Computed values

formula; space group; method; result
Sr3TiIrO7; I4mm; r²SCAN; "average Sr Bader charge 1.61 e; average Ti Bader charge 2.32 e; average Ir Bader charge 1.81 e; average O Bader charge -1.28 e"
Hf6CoGa2; P-62m; r²SCAN; "average Hf Bader charge 0.90 e; average Co Bader charge -2.18 e; average Ga Bader charge -1.62 e"
V4AuSiC2; P-6m2; r²SCAN; "average V Bader charge 1.30 e; average Au Bader charge -0.85 e; average Si Bader charge -0.79 e; average C Bader charge -1.78 e"
YAu2; I4/mmm; r²SCAN; "average Y Bader charge 1.81 e; average Au Bader charge -0.91 e"
Sr2Pd3Ga2; C2/m; r²SCAN; "average Sr Bader charge 1.34 e; average Pd Bader charge -0.87 e; average Ga Bader charge -0.03 e"
Zn2Ga3Al2; Immm; r²SCAN; "average Zn Bader charge -0.02 e; average Ga Bader charge -0.60 e; average Al Bader charge 0.93 e"
Ti2Ta4In3C3; C2/c; r²SCAN; "average Ti Bader charge 1.45 e; average Ta Bader charge 1.27 e; average In Bader charge -0.61 e; average C Bader charge -2.05 e"
AgTh2(PO4)3; Cc; r²SCAN; "average Ag Bader charge 0.78 e; average Th Bader charge 2.95 e; average P Bader charge 3.88 e; average O Bader charge -1.53 e"
C11H16O5; P-1; r²SCAN+rVV10; "average C Bader charge 0.40 e; average H Bader charge 0.11 e; average O Bader charge -1.24 e"
CaAlB3O7; Cmme; r²SCAN; "average Ca Bader charge 1.67 e; average Al Bader charge 2.59 e; average B Bader charge 2.43 e; average O Bader charge -1.65 e"
K3YU2Se6; C2/m; r²SCAN+rVV10; "average K Bader charge 0.80 e; average Y Bader charge 1.95 e; average U Bader charge 1.84 e; average Se Bader charge -1.34 e"
VSiTe; P4/nmm; r²SCAN+rVV10; "average V Bader charge 1.03 e; average Si Bader charge -0.42 e; average Te Bader charge -0.61 e"